First-principles data

PBEsol on r2SCAN geometries predicts that interstitial C (in the electrode's outer plane; nearest its centre are C at 0.0 Å, Mo at 2.0 Å and Mo at 2.0 Å) in a stack of Mo(110)/a-Al2O3/Mo(110) stack with 6.2 extra O atoms per nm² (remark: atoms' shifts narrowly missed their lab check; one small model of the interface; the stack has a lower, rebuilt form; includes a wider rearrangement of the stack) has a defect-induced chemical shift of the molybdenum 3d binding energy (initial state, one atom, lower-valued of 2 environments at 2.0 Å from the defect centre) of -0.11 eV, a defect-induced Mo 3d BE shift without final-state effects (one atom 2.0 Å from the defect center, higher signed value of the 2 site types there) of -0.03 eV, a mean initial-state Mo 3d core-level shift (CLS) in binding energy due to the defect for 3 atoms at 2.2 Å from its centre of -0.06 eV, a defect-induced chemical shift of the oxygen 1s binding energy (initial state, one atom, lower-valued of 2 environments at 2.8 Å from the defect centre) of -0.40 eV, a defect-induced O 1s BE shift without final-state effects (one atom 2.8 Å from the defect center, higher signed value of the 2 site types there) of -0.15 eV and a defect-induced O 1s core-level binding-energy shift without final-state effects, for an individual atom 3.3 Å from the defect centre of -0.29 eV.